First-principles data

With PBEsol, we obtain for neutral Zr(Cu) in CuZr4Mg (space group P4/mmm, no. 123) (24-atom cell, from the pure elements) a formation energy E_f of 1.57 eV.

Calculations on a neutral Br vacancy in MgMnBi2S4Br2 (space group C2/m) (30-atom cell, from the pure elements) with PBEsol (remark: not the ground state) yield a formation energy E_f of 3.05 eV.

With OFR2, we obtain for neutral V(Ca) in CdPdCa (space group Pnma, no. 62) (24-atom cell, from the pure elements) (remark: doubtful: it includes the strain energy of another functional's geometry) a formation energy E_f of 2.75 eV.

Calculations on neutral V(Sb) in double perovskite LuBa2SbO6 (40-atom cell, from the pure elements) with PBEsol+D3(BJ) (remark: doubtful: it includes the strain energy of another functional's geometry) yield a formation energy E_f of 13.69 eV.

With r2SCAN, we obtain for neutral Sc(Ga) in GaZnRh4Sc2 (space group P4/mmm, no. 123) (32-atom cell, from the pure elements) a formation energy E_f of -0.06 eV.

Calculations on neutral Cu(i) in InCuTe2 (space group Pmn2_1, no. 31) (32-atom cell, from the pure elements) with MACE-MPA-0 (machine-learned potential) yield a formation energy E_f of 0.66 eV.

With AM05, we obtain for neutral H(i) in Sn3Sr5 (space group Fmmm, no. 69) (32-atom cell, Sn-rich) (remark: doubtful: it includes the strain energy of another functional's geometry) a formation energy E_f of -0.57 eV.

With r2SCAN, we obtain for a neutral Bi vacancy in RbGaBiH (space group P3m1) (36-atom cell, from the pure elements) (remark: doubtful) a formation energy E_f of 2.51 eV.

With PET-OMat-S (machine-learned potential), we obtain for neutral C(i) in Zn7Rh (space group Fm-3m, no. 225) (32-atom cell, Zn-rich) a formation energy E_f of 2.84 eV.

Calculations on neutral V(Ni) in Ni2SrSi2 (space group I4/mmm, no. 139) (25-atom cell, from the pure elements) with HSE06 (remark: doubtful: it includes the strain energy of another functional's geometry) yield a formation energy E_f of 1.38 eV.

Calculations on neutral V(N) in NiCoLa2N (space group P4/mmm, no. 123) (30-atom cell, from the pure elements) with r2SCAN yield a formation energy E_f of 3.81 eV.

Calculations on neutral V(Mg) in Mg2Ca6Ba (space group P4/mmm, no. 123) (36-atom cell, from the pure elements) with HSE06 (remark: doubtful: it includes the strain energy of another functional's geometry) yield a formation energy E_f of 0.25 eV.

With PET-OMAD-S (machine-learned potential), we obtain for neutral As(In) (site 2 of 2) in AlIn2As3 (space group P6_3mc, no. 186) (36-atom cell, from the pure elements) a formation energy E_f of 1.57 eV.

Calculations on neutral V(Zn) (7-fold site) in Zn5PtY2 (space group P2_1/m, no. 11) (32-atom cell, from the pure elements) with SOGGA11 (remark: doubtful: it includes the strain energy of another functional's geometry) yield a formation energy E_f of 1.21 eV.

With PBEsol, we obtain for neutral Pt(Te) in SnPtTe (space group Pca2_1, no. 29) (24-atom cell, from the pure elements) a formation energy E_f of 1.97 eV.

With HSE06, we obtain for neutral Ge(In) (site 6 of 6) in In6ZnGeN8 (space group Pm, no. 6) (32-atom cell, from the pure elements) (remark: doubtful: it includes the strain energy of another functional's geometry) a formation energy E_f of 0.11 eV.

With optPBE-vdW, we obtain for neutral Al(i) in AlGa6YN8 (space group P-42m, no. 111) (32-atom cell, from the pure elements) (remark: doubtful: it includes the strain energy of another functional's geometry) a formation energy E_f of 4.47 eV.

With r2SCAN, we obtain for neutral V(Ru) (site 2 of 3) in InRu3Sc4 (space group P4/mmm, no. 123) (32-atom cell, from the pure elements) a formation energy E_f of 1.00 eV.

With OFR2, we obtain for a neutral Ru vacancy in RuIr7 (space group Fm-3m) (32-atom cell, Ir-rich) (remark: doubtful: it includes the strain energy of another functional's geometry) a formation energy E_f of 1.33 eV.

Calculations on neutral V(Mn) in FeMn2B2 (space group P4/mbm, no. 127) (40-atom cell, from the pure elements) with PET-OMat-S (machine-learned potential) yield a formation energy E_f of 2.67 eV.

Calculations on neutral Mg(Zn) (site 5 of 5) in Zn5MgS2Se4 (space group Cm, no. 8) (24-atom cell, from the pure elements) with LAK (remark: doubtful: it includes the strain energy of another functional's geometry) yield a formation energy E_f of -0.90 eV.

Calculations on neutral V(As) (site 1 of 6) in ordered GaP0.125As0.75Sb0.125 (space group Pm, no. 6) (32-atom cell, from the pure elements) with HSE06 (remark: doubtful: it includes the strain energy of another functional's geometry) yield a formation energy E_f of 3.32 eV.

Calculations on neutral Si(Ge) in ordered Sn0.5Ge2Si0.5N4 (space group I-4, no. 82) (28-atom cell, from the pure elements) with r2SCAN yield a formation energy E_f of -2.42 eV.

Calculations on a neutral Nb-on-Rh antisite in Nb2RhAu2 (space group Immm) (35-atom cell, from the pure elements) with PBEsol yield a formation energy E_f of 1.90 eV.

Calculations on a neutral Rb vacancy in CsRbPdSe2 (space group Imm2) (35-atom cell, from the pure elements) with AM05 (remark: doubtful: it includes the strain energy of another functional's geometry) yield a formation energy E_f of 2.22 eV.

With PBEsol, we obtain for neutral V(Ru) (site 3 of 5) in RhRu5 (space group C2/m, no. 12) (36-atom cell, Rh-rich) a formation energy E_f of 2.69 eV.

With PBEsol, we obtain for neutral V(Zn) (site 2 of 6) in Zn6PbBeS8 (space group Cm, no. 8) (32-atom cell, from the pure elements) a formation energy E_f of 3.08 eV.

With PBEsol, we obtain for neutral H(i) in InAgSr6 (space group C2/m, no. 12) (32-atom cell, from the pure elements) a formation energy E_f of -0.72 eV.

With PBEsol, we obtain for neutral Ga(La) in Ga3Zn4PdLa2 (space group P-4m2, no. 115) (30-atom cell, from the pure elements) a formation energy E_f of 3.23 eV.

With r2SCAN+rVV10, we obtain for neutral Pb(Se) (next to 3 Pb) in a sheet of SnPbSe2 (36-atom cell, from the pure elements) (remark: doubtful) a formation energy E_f of 1.77 eV.

With PBEsol, we obtain for a neutral Ag vacancy in Sc2AgAl2 (space group P4/mbm) (30-atom cell, from the pure elements) a formation energy E_f of 1.96 eV.

Calculations on a neutral Sr interstitial in Sr2Ga2Ge (space group C2/m) (30-atom cell, from the pure elements) with LDA (remark: doubtful: it includes the strain energy of another functional's geometry) yield a formation energy E_f of 0.95 eV.